{"formula": "isolated system of one neutral zinc atom and one neutral selenium atom", "case": "lowest electronic state found, relative to the separate atoms", "xc": "scalar-relativistic ωB97M-V", "remark": "not checked against measurements", "interaction energy (0.6 Å apart) [eV]": 900.2, "interaction energy (0.7 Å apart) [eV]": 528.6, "interaction energy (0.8 Å apart) [eV]": 298.1, "interaction energy (0.9 Å apart) [eV]": 171.9, "interaction energy (1 Å apart) [eV]": 103.0, "interaction energy (1.1 Å apart) [eV]": 63.57}
{"formula": "diamond cubic Si", "sg": "Fd-3m", "case": "Pd on Si's site, charge -1, spin 1/2, about C1 symmetry, nucleus: Si with 4 Si at 2.35 to 2.38 Å, 3.67 Å from the atom with the most spin, mean of 2 alike", "xc": "PBEsol on HSE06 geometries", "remark": "not the lowest state that a search found; the ground state is unsure", "net spin on the atom (in its Voronoi cell) [electrons]": 0.018}
{"formula": "Y-doped wurtzite Ga0.75Sc0.25N with Y on 2.08% of cation sites", "case": "stress-free, one quasi-random Ga35Sc12YN48 cell", "xc": "r2SCAN", "remark": "not checked against measurements", "static permittivity perpendicular to c (at fixed strain)": 10.60, "static permittivity along c (at fixed strain)": 12.85}
{"formula": "NH3 on an amorphous HfO2 film surface with [OH] = 6.7 nm⁻²", "case": "coverage 0.84 per nm², intact", "xc": "r2SCAN+rVV10", "remark": "one small patch, and a learned potential made the glass", "deformation energy of the surface [eV]": 0.20, "deformation energy of the adsorbate [eV]": 0.00, "interaction energy of the deformed adsorbate and surface [eV]": -1.26, "nonlocal dispersion term of the adsorption energy [eV]": -0.18, "zero-point energy change on adsorption [eV]": 0.11, "highest harmonic wavenumber of the adsorbate [cm-1]": 3579}
{"formula": "a single Na adatom on Cu(100)", "xc": "transition-state theory on PBEsol with r2SCAN+rVV10's prefactor", "remark": "the same calculation in r2SCAN+rVV10 missed its lab check on barriers; only a scale, as the barrier is under 3 kT", "rate per path of hopping in the easiest direction (100 °C) [s⁻¹]": 1.4e+11, "rate per path of hopping in the easiest direction (250 °C) [s⁻¹]": 3e+11, "rate per path of hopping in the easiest direction (400 °C) [s⁻¹]": 4.5e+11}
{"formula": "gas-phase dissociation SbH2(tBu) → SbH(tBu) + H", "xc": "B2GP-PLYP-D3(BJ)//ωB97X-D3(BJ)", "remark": "not checked against measurements", "bond dissociation energy at 0 K [eV]": 2.73}
{"formula": "isolated system of one neutral silicon atom and one neutral palladium atom", "case": "lowest electronic state found, positive if the Pd end is positive", "xc": "scalar-relativistic r2SCAN", "dipole moment (0.2 Å apart) [D]": 0.17, "dipole moment (0.25 Å apart) [D]": -0.90, "dipole moment (0.3 Å apart) [D]": -1.84, "dipole moment (0.35 Å apart) [D]": -1.40, "dipole moment (0.4 Å apart) [D]": -1.85, "dipole moment (0.45 Å apart) [D]": -0.04}
{"formula": "amorphous Si3N4, surface groups: 4.3 NH2/nm² + 4.3 NH/nm²", "case": "reaction C4H11N* → C4H8 + H2N* + H* at a full inhibitor layer of butylamine (bound by BuNH2 → C4H11N*; 1.7 per nm²), 1.16 nm² cell", "xc": "transition-state theory on rev-vdW-DF2//r2SCAN+rVV10", "remark": "r2SCAN+rVV10 missed its lab check on layers' densities and losses; its edge-sharing tetrahedra may be unusually reactive; one patch of a glass that a learned potential made; other bonds change too; the initial surface has a lower form; the loss may only thin the layer; the slab has a lower form", "log10 of the net rate per site in s⁻¹, ignoring competing reactions (150 °C)": -4.4, "log10 of the net rate per site in s⁻¹, ignoring competing reactions (250 °C)": -1.2, "log10 of the net rate per site in s⁻¹, ignoring competing reactions (350 °C)": 1.1, "log10 of the net rate per site in s⁻¹, ignoring competing reactions (450 °C)": 2.7}
{"formula": "Σ31 (7-32)[11-2] symmetric tilt grain boundary in CsCl-type NiAl", "xc": "RPBE", "remark": "not checked against measurements; a lower structure may exist", "grain boundary energy [J/m²]": 1.055}
{"formula": "the reaction Ru(C2H5)Cp(CO)2* → RuCp(CO)2* + C2H5* on Ru(0001) precovered with 5.0 O per nm²", "case": "1.59 nm² cell", "xc": "harmonic transition-state theory on optB88-vdW//rev-vdW-DF2", "remark": "the same calculation in rev-vdW-DF2 missed its lab check on clean surfaces' barriers; may be too fast, as any rise to the separated fragments isn't counted", "log10 of the forward rate constant in s⁻¹ (200 °C)": 5.1, "log10 of the forward rate constant in s⁻¹ (300 °C)": 6.4, "log10 of the forward rate constant in s⁻¹ (400 °C)": 7.4, "log10 of the reaction probability per collision from the gas (300 °C, if the layer doesn't block it)": 0.0}
{"formula": "gas-phase dissociation GaH(NMe2)2⁻ → GaH(NMe2)⁻ + NMe2", "xc": "ωB97M-V//ωB97X-D3(BJ)", "remark": "not checked against measurements; the ion is at best metastable", "dissociation energy at 0 K [eV]": 1.79}
{"formula": "I atom transfer from adsorbed SiH3I to the Si-terminated C54-TiSi2(111) surface, leaving SiH3*", "xc": "optB88-vdW//rev-vdW-DF2", "remark": "the same calculation in rev-vdW-DF2 missed its lab check; a pose with a barely broken bond is lower; it probably has a faster way to split", "activation barrier from the adsorbed reactant [eV]": 0.33}
{"formula": "a-InZnO (In:Zn = 1:2)", "case": "In atom (neighbours O at 2.05, 2.13, 2.16, 2.19 and 2.22 Å; nearest metal Zn at 3.05 Å; 3.3 Å from the defect) at interstitial H (charge 0; as H on metal; nearest metals Zn at 1.7 Å, In at 2.2 Å, Zn at 2.3 Å, Zn at 2.7 Å and In at 3.2 Å)", "xc": "LAK on r2SCAN geometries", "remark": "a learned potential made the glass; the structure isn't a minimum in HSE06; this form is never the stable one in HSE06", "net s spin on the atom (in its PAW sphere) [electrons]": -0.001, "net p spin on the atom (in its PAW sphere) [electrons]": -0.002, "net d spin on the atom (in its PAW sphere) [electrons]": 0.000}
{"formula": "TaN(001)/a-Al2O3/TaN(001) MIM structure with 4.8 added oxygen atoms per nm²", "case": "Al atom (bonded to 4 O at 1.85 to 1.99 Å; 1.6 Å from the defect's centre; 3.1 Å into the amorphous Al2O3 from the electrode's outer plane) at an O vacancy (2.0 Å into the amorphous Al2O3 from the electrode's outer plane) in a stack", "xc": "PBEsol ΔSCF on r2SCAN geometries", "remark": "atoms' shifts narrowly missed their lab check; one small model of the interface; the stack has a lower, rebuilt form; a lower structure may be missing; the shift's zero is unsure by a few tenths of an eV; the frozen core made Al's shifts 12% off in test molecules", "core-level Al 2p binding-energy shift (relative to the mean line 3 to 5.5 Å from the metal in the amorphous Al2O3 without the defect) [eV]": -1.28, "initial-state part of the Al 2p shift (relative to the mean line 3 to 5.5 Å from the metal in the amorphous Al2O3 without the defect) [eV]": 0.16, "final-state (screening) part of the Al 2p shift (relative to the mean line 3 to 5.5 Å from the metal in the amorphous Al2O3 without the defect) [eV]": -1.44}
{"formula": "CN adlayer on the Mo/Si-terminated (110) surface of tetragonal MoSi2", "case": "1.25 nm² cell", "xc": "rev-vdW-DF2", "remark": "not checked against measurements; the surface itself rearranges", "mean formation energy per adsorbate (11.2 per nm², against CH4(g), NH3(g) and H2(g)) [eV]": 3.05, "mean formation energy per adsorbate (12.0 per nm², against CH4(g), NH3(g) and H2(g)) [eV]": 3.18, "mean formation energy per adsorbate (12.8 per nm², against CH4(g), NH3(g) and H2(g)) [eV]": 3.27}
{"formula": "one O adatom on unsupported puckered single-layer GeS", "xc": "HSE06", "remark": "the same atoms are lower as another defect; an unsure charge correction; such values missed their lab check", "transition level above valence band (0/-2) [eV]": 2.15, "transition level below conduction band (0/-2) [eV]": 0.31, "transition level relative to the vacuum level (0/-2) [eV]": -3.44}
{"formula": "Al substituting for Zr paired with an O vacancy at the 180° domain wall on (010) in polar orthorhombic (Pca2₁) ZrO2", "case": "with the tetragonal pattern reversed and the polar layers in register, which is locally Pbca, charge +1, defect at (0, 0, 0) and (0.25, -0.25, -0.25) of the non-polar parent's cell, 3-fold O site, one defect per 54 Å² of wall, wall moving with oxygen crossing the cation plane", "xc": "PBEsol on r2SCAN+rVV10 geometries", "remark": "not checked against measurements", "barrier for the same area of wall without the defect [eV]": 0.650}
{"formula": "polar orthorhombic zirconia", "case": "Li_Zr defect", "xc": "r2SCAN with HSE06 band edges", "remark": "a further charge may be stable", "highest stable charge [e]": 1, "lowest stable charge [e]": -3}
{"formula": "hexagonal La2O3", "sg": "P-3m1", "case": "interstitial H next to interstitial O, charge +1, on the O site with 6 La at 2.73 Å, atom: O with 1 H at 0.98 Å, 6 La at 2.74 to 2.99 Å and 1 O at 3.40 Å, 1.0 Å from the defect", "xc": "r2SCAN", "Bader charge of O (ground state) [e]": -1.38, "change in the Bader charge of O (from the perfect crystal) [e]": 0.06}
{"formula": "gaseous BiF2⁻", "case": "triplet, anion of: bismuth difluoride", "xc": "B2GP-PLYP-D3(BJ)//ωB97X-D3(BJ)", "remark": "a ground state's spin is unsure", "electronic energy of the singlet relative to the triplet [eV]": 0.05}
{"formula": "elementary step CC(O)O* + * → CO2* + C* on Ir(111)", "xc": "rev-vdW-DF2", "C-C distance in the transition state (breaking bond) [Å]": 2.01, "magnitude of the transition state's imaginary frequency (rigid slab) [cm-1]": 366, "net Bader charge on the adsorbate in the transition state [e]": -0.70, "zero-point correction to the forward barrier [eV]": -0.06}
{"formula": "zirconium disilicide (ZrSi2)", "sg": "Cmcm", "case": "v_Si^0 defect, the lowest of the inequivalent Si sites, removed Si referred to the pure element", "xc": "r2SCAN", "remark": "not checked against measurements", "defect formation energy [eV]": 0.8}
{"formula": "a-Al2O3 functionalized with OH at 7.2 groups/nm²", "case": "Si atom (in I3Si; bonded to 3 I, and to O of the surface) of reacted SiI4 (split into I3Si (on O) and I (with no bond to the surface)), coverage 0.90 per nm²", "xc": "HSE06 ΔSCF on r2SCAN+rVV10 geometries", "remark": "its lab check passed, but had no case like this; one small patch, and a learned potential made the glass; the surface is metastable, as it has a lower form; other products may be lower", "core-level Si 2p3/2 binding energy (from the vacuum level of the adsorbate-free surface, calibrated to one measured line) [eV]": 107.94}
{"formula": "amorphous InGaZnO4 (cooled at 3 K/ps)", "case": "In atom (bonded to 6 O; 2.83 Å from the defect) at interstitial H (charge +1; as a hydroxyl; nearest metals Ga at 2.3 Å, Ga at 2.6 Å, In at 2.8 Å, In at 3.1 Å and In at 3.1 Å)", "xc": "HSE06 on r2SCAN geometries", "remark": "such values missed their lab check, which had only other elements; a learned potential made the glass", "quadrupole coupling C_Q of ¹¹⁵In [MHz]": -286}